DFT results

[binary-encounter-Bethe (BEB) theory on Hartree-Fock orbitals with an ωB97M-V threshold] gaseous Se(NHMe)2, name: bis(methylamido)selenium (remark: not checked against measurements): total electron impact ionisation cross-section at 70 eV = 14.1 Å², total electron impact ionisation cross-section at 100 eV = 13.7 Å², total electron impact ionisation cross-section at 200 eV = 10.8 Å², total electron impact ionisation cross-section at 500 eV = 6.27 Å², total electron impact ionisation cross-section at 1000 eV = 3.79 Å²
[binary-encounter-Bethe (BEB) theory on Hartree-Fock orbitals with an ωB97M-V threshold] gaseous Co(SiH3)(CO)2, name: dicarbonyl(silyl)cobalt (remark: not checked against measurements; its ionization threshold is unsure; Hartree-Fock's electronic state may differ from DFT's; a ground state's spin is unsure): total electron impact ionisation cross-section at 70 eV = 12.1 Å², total electron impact ionisation cross-section at 100 eV = 12.0 Å², total electron impact ionisation cross-section at 200 eV = 10.1 Å², total electron impact ionisation cross-section at 500 eV = 6.31 Å², total electron impact ionisation cross-section at 1000 eV = 3.95 Å²
[binary-encounter-Bethe (BEB) theory on Hartree-Fock orbitals with an ωB97M-V threshold] gaseous [LiBr]2, name: lithium bromide dimer (remark: not checked against measurements): total electron impact ionisation cross-section at 70 eV = 11.7 Å², total electron impact ionisation cross-section at 100 eV = 10.7 Å², total electron impact ionisation cross-section at 200 eV = 7.81 Å², total electron impact ionisation cross-section at 500 eV = 4.31 Å², total electron impact ionisation cross-section at 1000 eV = 2.55 Å²
[binary-encounter-Bethe (BEB) theory on Hartree-Fock orbitals with an ωB97M-V threshold] gaseous CHCl2I, name: dichloroiodomethane (remark: not checked against measurements): total electron impact ionisation cross-section at 70 eV = 13.1 Å², total electron impact ionisation cross-section at 100 eV = 12.4 Å², total electron impact ionisation cross-section at 200 eV = 9.44 Å², total electron impact ionisation cross-section at 500 eV = 5.35 Å², total electron impact ionisation cross-section at 1000 eV = 3.19 Å²
[binary-encounter-Bethe (BEB) theory on Hartree-Fock orbitals with an ωB97M-V threshold] gaseous WCl2, name: tungsten dichloride (remark: not checked against measurements; Hartree-Fock's electronic state may differ from DFT's; a ground state's spin is unsure): total electron impact ionisation cross-section at 70 eV = 11.3 Å², total electron impact ionisation cross-section at 100 eV = 10.8 Å², total electron impact ionisation cross-section at 200 eV = 8.41 Å², total electron impact ionisation cross-section at 500 eV = 4.86 Å², total electron impact ionisation cross-section at 1000 eV = 2.93 Å²
[binary-encounter-Bethe (BEB) theory on Hartree-Fock orbitals with an ωB97M-V threshold] gaseous GeF(OH)2, name: fluorodihydroxogermanium (remark: not checked against measurements): total electron impact ionisation cross-section at 70 eV = 6.72 Å², total electron impact ionisation cross-section at 100 eV = 6.95 Å², total electron impact ionisation cross-section at 200 eV = 6.03 Å², total electron impact ionisation cross-section at 500 eV = 3.80 Å², total electron impact ionisation cross-section at 1000 eV = 2.37 Å²
[binary-encounter-Bethe (BEB) theory on Hartree-Fock orbitals with an ωB97M-V threshold] gaseous SiF2(OSiMe3), name: difluoro(trimethylsiloxo)silicon (remark: not checked against measurements): total electron impact ionisation cross-section at 70 eV = 16.1 Å², total electron impact ionisation cross-section at 100 eV = 16.1 Å², total electron impact ionisation cross-section at 200 eV = 13.3 Å², total electron impact ionisation cross-section at 500 eV = 8.08 Å², total electron impact ionisation cross-section at 1000 eV = 4.97 Å²
[binary-encounter-Bethe (BEB) theory on Hartree-Fock orbitals with an ωB97M-V threshold] gaseous SiMe3(iPr), name: isopropyltrimethylsilane (remark: not checked against measurements): total electron impact ionisation cross-section at 70 eV = 20.1 Å², total electron impact ionisation cross-section at 100 eV = 19.4 Å², total electron impact ionisation cross-section at 200 eV = 15.2 Å², total electron impact ionisation cross-section at 500 eV = 8.78 Å², total electron impact ionisation cross-section at 1000 eV = 5.29 Å²
[binary-encounter-Bethe (BEB) theory on Hartree-Fock orbitals with an ωB97M-V threshold] gaseous CClI3, name: chlorotriiodomethane (remark: not checked against measurements): total electron impact ionisation cross-section at 70 eV = 19.6 Å², total electron impact ionisation cross-section at 100 eV = 18.1 Å², total electron impact ionisation cross-section at 200 eV = 13.4 Å², total electron impact ionisation cross-section at 500 eV = 7.41 Å², total electron impact ionisation cross-section at 1000 eV = 4.39 Å²
[binary-encounter-Bethe (BEB) theory on Hartree-Fock orbitals with an ωB97M-V threshold] gaseous TiCp2Me2, name: bis(cyclopentadienyl)dimethyltitanium (remark: not checked against measurements; Hartree-Fock's electronic state may differ from DFT's): total electron impact ionisation cross-section at 70 eV = 31.0 Å², total electron impact ionisation cross-section at 100 eV = 30.2 Å², total electron impact ionisation cross-section at 200 eV = 23.9 Å², total electron impact ionisation cross-section at 500 eV = 14.0 Å², total electron impact ionisation cross-section at 1000 eV = 8.50 Å²
[binary-encounter-Bethe (BEB) theory on Hartree-Fock orbitals with an ωB97M-V threshold] gaseous SbCl2(NHMe), name: dichloro(methylamido)antimony (remark: not checked against measurements): total electron impact ionisation cross-section at 70 eV = 15.3 Å², total electron impact ionisation cross-section at 100 eV = 14.7 Å², total electron impact ionisation cross-section at 200 eV = 11.3 Å², total electron impact ionisation cross-section at 500 eV = 6.50 Å², total electron impact ionisation cross-section at 1000 eV = 3.90 Å²
[binary-encounter-Bethe (BEB) theory on Hartree-Fock orbitals with an ωB97M-V threshold] gaseous MnI(CO)3, name: tricarbonyliodomanganese (remark: not checked against measurements; its ionization threshold is unsure; Hartree-Fock's electronic state may differ from DFT's; a ground state's spin is unsure): total electron impact ionisation cross-section at 70 eV = 15.2 Å², total electron impact ionisation cross-section at 100 eV = 15.1 Å², total electron impact ionisation cross-section at 200 eV = 12.6 Å², total electron impact ionisation cross-section at 500 eV = 7.80 Å², total electron impact ionisation cross-section at 1000 eV = 4.85 Å²
[binary-encounter-Bethe (BEB) theory on Hartree-Fock orbitals with an ωB97M-V threshold] gaseous VCl4, name: vanadium tetrachloride (remark: not checked against measurements; its ionization threshold is unsure; Hartree-Fock's electronic state may differ from DFT's): total electron impact ionisation cross-section at 70 eV = 15.5 Å², total electron impact ionisation cross-section at 100 eV = 14.9 Å², total electron impact ionisation cross-section at 200 eV = 11.7 Å², total electron impact ionisation cross-section at 500 eV = 6.83 Å², total electron impact ionisation cross-section at 1000 eV = 4.13 Å²
[binary-encounter-Bethe (BEB) theory on Hartree-Fock orbitals with an ωB97M-V threshold] gaseous InCl2(NMe2), name: dichloro(dimethylamido)indium (remark: not checked against measurements): total electron impact ionisation cross-section at 70 eV = 17.1 Å², total electron impact ionisation cross-section at 100 eV = 16.8 Å², total electron impact ionisation cross-section at 200 eV = 13.5 Å², total electron impact ionisation cross-section at 500 eV = 8.06 Å², total electron impact ionisation cross-section at 1000 eV = 4.93 Å²
[binary-encounter-Bethe (BEB) theory on Hartree-Fock orbitals with an ωB97M-V threshold] gaseous CoS, name: cobalt monosulfide (remark: not checked against measurements; Hartree-Fock's electronic state may differ from DFT's): total electron impact ionisation cross-section at 70 eV = 6.74 Å², total electron impact ionisation cross-section at 100 eV = 6.42 Å², total electron impact ionisation cross-section at 200 eV = 5.12 Å², total electron impact ionisation cross-section at 500 eV = 3.14 Å², total electron impact ionisation cross-section at 1000 eV = 1.96 Å²
[binary-encounter-Bethe (BEB) theory on Hartree-Fock orbitals with an ωB97M-V threshold] gaseous GeBr2I2, name: dibromodiiodogermane (remark: not checked against measurements): total electron impact ionisation cross-section at 70 eV = 20.1 Å², total electron impact ionisation cross-section at 100 eV = 18.6 Å², total electron impact ionisation cross-section at 200 eV = 13.6 Å², total electron impact ionisation cross-section at 500 eV = 7.50 Å², total electron impact ionisation cross-section at 1000 eV = 4.43 Å²
[binary-encounter-Bethe (BEB) theory on Hartree-Fock orbitals with an ωB97M-V threshold] gaseous Ge(NH2)4, name: tetraaminogermane (remark: not checked against measurements): total electron impact ionisation cross-section at 70 eV = 13.4 Å², total electron impact ionisation cross-section at 100 eV = 13.1 Å², total electron impact ionisation cross-section at 200 eV = 10.5 Å², total electron impact ionisation cross-section at 500 eV = 6.22 Å², total electron impact ionisation cross-section at 1000 eV = 3.78 Å²
[binary-encounter-Bethe (BEB) theory on Hartree-Fock orbitals with an ωB97M-V threshold] gaseous AlMe2(OiPr), name: isopropoxodimethylaluminium (DMAI) (remark: not checked against measurements): total electron impact ionisation cross-section at 70 eV = 18.0 Å², total electron impact ionisation cross-section at 100 eV = 17.6 Å², total electron impact ionisation cross-section at 200 eV = 14.0 Å², total electron impact ionisation cross-section at 500 eV = 8.18 Å², total electron impact ionisation cross-section at 1000 eV = 4.95 Å²
[binary-encounter-Bethe (BEB) theory on Hartree-Fock orbitals with an ωB97M-V threshold] gaseous Fe(C2H4)(CO)4, name: tetracarbonyl(ethylene)iron (remark: not checked against measurements; its ionization threshold is unsure; Hartree-Fock's electronic state may differ from DFT's): total electron impact ionisation cross-section at 70 eV = 16.8 Å², total electron impact ionisation cross-section at 100 eV = 17.5 Å², total electron impact ionisation cross-section at 200 eV = 15.3 Å², total electron impact ionisation cross-section at 500 eV = 9.75 Å², total electron impact ionisation cross-section at 1000 eV = 6.12 Å²
[binary-encounter-Bethe (BEB) theory on Hartree-Fock orbitals with an ωB97M-V threshold] gaseous SnMe3I, name: iodotrimethyltin (remark: not checked against measurements): total electron impact ionisation cross-section at 70 eV = 18.3 Å², total electron impact ionisation cross-section at 100 eV = 17.1 Å², total electron impact ionisation cross-section at 200 eV = 12.8 Å², total electron impact ionisation cross-section at 500 eV = 7.19 Å², total electron impact ionisation cross-section at 1000 eV = 4.28 Å²
[binary-encounter-Bethe (BEB) theory on Hartree-Fock orbitals with an ωB97M-V threshold] gaseous pyrazole (remark: not checked against measurements): total electron impact ionisation cross-section at 70 eV = 9.74 Å², total electron impact ionisation cross-section at 100 eV = 9.63 Å², total electron impact ionisation cross-section at 200 eV = 7.82 Å², total electron impact ionisation cross-section at 500 eV = 4.67 Å², total electron impact ionisation cross-section at 1000 eV = 2.85 Å²
[binary-encounter-Bethe (BEB) theory on Hartree-Fock orbitals with an ωB97M-V threshold] gaseous Si(OEt)2, name: diethoxosilicon (remark: not checked against measurements): total electron impact ionisation cross-section at 70 eV = 16.1 Å², total electron impact ionisation cross-section at 100 eV = 15.9 Å², total electron impact ionisation cross-section at 200 eV = 12.9 Å², total electron impact ionisation cross-section at 500 eV = 7.66 Å², total electron impact ionisation cross-section at 1000 eV = 4.66 Å²
[binary-encounter-Bethe (BEB) theory on Hartree-Fock orbitals with an ωB97M-V threshold] gaseous SnFBr2, name: dibromofluorotin (remark: not checked against measurements): total electron impact ionisation cross-section at 70 eV = 11.6 Å², total electron impact ionisation cross-section at 100 eV = 11.0 Å², total electron impact ionisation cross-section at 200 eV = 8.54 Å², total electron impact ionisation cross-section at 500 eV = 4.93 Å², total electron impact ionisation cross-section at 1000 eV = 2.97 Å²
[binary-encounter-Bethe (BEB) theory on Hartree-Fock orbitals with an ωB97M-V threshold] gaseous GeCl2(NMe2), name: dichloro(dimethylamido)germanium (remark: not checked against measurements; its ionization threshold is unsure): total electron impact ionisation cross-section at 70 eV = 16.5 Å², total electron impact ionisation cross-section at 100 eV = 16.0 Å², total electron impact ionisation cross-section at 200 eV = 12.5 Å², total electron impact ionisation cross-section at 500 eV = 7.21 Å², total electron impact ionisation cross-section at 1000 eV = 4.34 Å²
[binary-encounter-Bethe (BEB) theory on Hartree-Fock orbitals with an ωB97M-V threshold] gaseous Si(NHtBu)2, name: bis(tert-butylamido)silicon (remark: not checked against measurements): total electron impact ionisation cross-section at 70 eV = 28.6 Å², total electron impact ionisation cross-section at 100 eV = 27.8 Å², total electron impact ionisation cross-section at 200 eV = 22.0 Å², total electron impact ionisation cross-section at 500 eV = 12.8 Å², total electron impact ionisation cross-section at 1000 eV = 7.75 Å²
[binary-encounter-Bethe (BEB) theory on Hartree-Fock orbitals with an ωB97M-V threshold] gaseous SiF2(NH2), name: amidodifluorosilicon (remark: not checked against measurements): total electron impact ionisation cross-section at 70 eV = 6.44 Å², total electron impact ionisation cross-section at 100 eV = 6.64 Å², total electron impact ionisation cross-section at 200 eV = 5.76 Å², total electron impact ionisation cross-section at 500 eV = 3.64 Å², total electron impact ionisation cross-section at 1000 eV = 2.27 Å²
[binary-encounter-Bethe (BEB) theory on Hartree-Fock orbitals with an ωB97M-V threshold] gaseous ZrCl3(dmp), name: trichloro(3-dimethylaminopropyl)zirconium (remark: not checked against measurements; Hartree-Fock's electronic state may differ from DFT's): total electron impact ionisation cross-section at 70 eV = 27.3 Å², total electron impact ionisation cross-section at 100 eV = 26.6 Å², total electron impact ionisation cross-section at 200 eV = 21.1 Å², total electron impact ionisation cross-section at 500 eV = 12.3 Å², total electron impact ionisation cross-section at 1000 eV = 7.46 Å²
[binary-encounter-Bethe (BEB) theory on Hartree-Fock orbitals with an ωB97M-V threshold] gaseous BCl2(dmp), name: dichloro(3-dimethylaminopropyl)borane (remark: not checked against measurements): total electron impact ionisation cross-section at 70 eV = 22.6 Å², total electron impact ionisation cross-section at 100 eV = 22.0 Å², total electron impact ionisation cross-section at 200 eV = 17.4 Å², total electron impact ionisation cross-section at 500 eV = 10.2 Å², total electron impact ionisation cross-section at 1000 eV = 6.14 Å²
[binary-encounter-Bethe (BEB) theory on Hartree-Fock orbitals with an ωB97M-V threshold] gaseous TeMeCl, name: chloro(methyl)tellurium (remark: not checked against measurements): total electron impact ionisation cross-section at 70 eV = 11.2 Å², total electron impact ionisation cross-section at 100 eV = 10.5 Å², total electron impact ionisation cross-section at 200 eV = 7.86 Å², total electron impact ionisation cross-section at 500 eV = 4.41 Å², total electron impact ionisation cross-section at 1000 eV = 2.62 Å²
[binary-encounter-Bethe (BEB) theory on Hartree-Fock orbitals with an ωB97M-V threshold] gaseous SnHCl, name: chlorohydridotin (remark: not checked against measurements): total electron impact ionisation cross-section at 70 eV = 7.98 Å², total electron impact ionisation cross-section at 100 eV = 7.34 Å², total electron impact ionisation cross-section at 200 eV = 5.37 Å², total electron impact ionisation cross-section at 500 eV = 2.96 Å², total electron impact ionisation cross-section at 1000 eV = 1.75 Å²
[binary-encounter-Bethe (BEB) theory on Hartree-Fock orbitals with an ωB97M-V threshold] gaseous Pt(CO)2(NCMe), name: (acetonitrile)dicarbonylplatinum (remark: not checked against measurements; Hartree-Fock's electronic state may differ from DFT's): total electron impact ionisation cross-section at 70 eV = 17.8 Å², total electron impact ionisation cross-section at 100 eV = 17.8 Å², total electron impact ionisation cross-section at 200 eV = 14.7 Å², total electron impact ionisation cross-section at 500 eV = 8.98 Å², total electron impact ionisation cross-section at 1000 eV = 5.53 Å²
[binary-encounter-Bethe (BEB) theory on Hartree-Fock orbitals with an ωB97M-V threshold] gaseous AlCpH2, name: (cyclopentadienyl)dihydridoaluminium (remark: not checked against measurements): total electron impact ionisation cross-section at 70 eV = 14.3 Å², total electron impact ionisation cross-section at 100 eV = 13.7 Å², total electron impact ionisation cross-section at 200 eV = 10.6 Å², total electron impact ionisation cross-section at 500 eV = 6.08 Å², total electron impact ionisation cross-section at 1000 eV = 3.66 Å²